* monoclinic (POCl$_3$)(Cl$_2$) in P2$_1$/m, no. 11: r2SCAN+D4 (remark: with a line 83% as strong at 572 cm⁻¹) wavenumber of the strongest IR band 1263 cm^-1
* kesterite CZGeS in I$\bar{4}$, no. 82: DFT (r2SCAN) wavenumber of the strongest IR band 359 cm^-1, integrated intensity of the strongest infrared band 485 km/mol per formula unit, total IR intensity per unit volume 11.50 km/mol per Å³, fraction of the total IR intensity in the strongest line 28 %, ω$_{max}$(Γ) without LO-TO splitting 367 cm^-1